{"formula": "strontium polonide (SrPo)", "sg": "Fm-3m, #225", "xc": "PBEsol+D3", "modulus of rigidity (Hill average) [GPa]": 22.23, "Young's modulus E in the Hill approximation [GPa]": 55.67, "single-crystal elastic constant C11 [GPa]": 93.82, "single-crystal elastic constant C12 [GPa]": 9.32, "single-crystal elastic constant C44 [GPa]": 14.02, "νH": 0.253}
{"formula": "TiAgAl3", "sg": "R3m, #160", "case": "neutral Ti vacancy defect (VTi), 35-atom simulation cell", "xc": "PBEsol", "DOS within ~0.4 eV of EF [states/eV per atom]": 0.536}
{"formula": "YRh2Zn4", "sg": "P42/mnm, #136", "case": "(100) surface plane, thickness t = 3.7 Å", "xc": "PBEsol", "remark": "doubtful", "work function Φ [eV]": 4.1}
{"formula": "HfTi5Ga6", "sg": "Immm, #71", "case": "neutral Hf on the Ga site (HfGa) (next to 4 Ga, 2 Hf and 6 Ti), 36-atom simulation cell", "xc": "BEEF-vdW", "DOS within ~0.4 eV of EF [states/eV per atom]": 0.795}
{"formula": "hexagonal triuranium octoxide", "case": "(10-10) surface plane, thickness t = 11.7 Å", "xc": "LDA+U", "largest atomic spin magnetic moment [μB]": 0.838}
{"formula": "CuCN2", "sg": "Cmcm", "case": "sheet, 2 layers", "xc": "rMS-RPBEl", "calculated energy gap [eV]": 0.0}
{"formula": "FeNi2", "sg": "I4/mmm, #139", "case": "(110) surface plane, thickness t = 7.0 Å", "xc": "WC", "magnetization M [Bohr magnetons per atom]": 1.4}
{"formula": "BaIn3Bi2", "sg": "C2/m, #12", "case": "(110) surface plane, thickness t = 10.6 Å", "xc": "v2-sregTM", "DOS within ~0.2 eV of EF [states/eV per atom]": 0.397}
{"formula": "Zr5Sn3S", "sg": "P63/mcm, #193", "case": "neutral Zr vacancy defect (VZr) (8-fold site), 36-atom supercell, referenced to the pure elements", "xc": "OFR2", "remark": "doubtful: it includes the strain energy of another functional's geometry", "E_form [eV]": 2.7}
{"formula": "Hf2TiS6", "case": "neutral S on the Hf site (SHf) in a sheet, 36-atom simulation cell", "xc": "r²SCAN", "height difference Δz between the highest and lowest atoms [Å]": 2.974, "mean outward NN displacement Δr around the defect [Å]": -0.013, "maximum host-atom displacement [Å]": 0.238}
{"formula": "tetragonal perovskite SrNbO3", "sg": "I4/mcm, #140", "case": "(100) surface plane, thickness t = 11.3 Å", "xc": "PBEsol", "work function Φ [eV]": 2.8}
{"formula": "Ni3GeSi2", "sg": "P21/m, #11", "case": "(001) surface plane, thickness t = 7.9 Å", "xc": "HSE06", "DOS within ~0.2 eV of EF [states/eV per atom]": 0.310}